First-principles data

We ran Stillinger-Weber (force field) on Cd₄SeTe₃ (Pmm2) (-1.5% biaxial strain in the (100) plane) and found that its mean atomic volume is 31.7 Å³/atom.